Computed values

DFT (PBEsol) predicts that a neutral native oxygen interstitial in ruthenium dioxide in P4_2/mnm (Ru-rich environment, 24 atoms per supercell) has a formation energy E_f of 4.6 eV.
DFT (PBEsol) gives a neutral tin-on-lead antisite defect in lead metastannate in R3c (supercell size: 30 atoms) a mean outward NN displacement Δr around the defect of -0.038 Å and a largest displacement of a host atom of 0.055 Å.
RPBE predicts that a sheet of Al2PN (remark: doubtful: the cell and its end members may not have kept one structure) has an alloy formation energy referenced to the corresponding AlN and AlP sheets of 178.4 meV per atom.
DFT (PBEsol) gives Ag3NbS4 in P-43m an ε(0) of 6.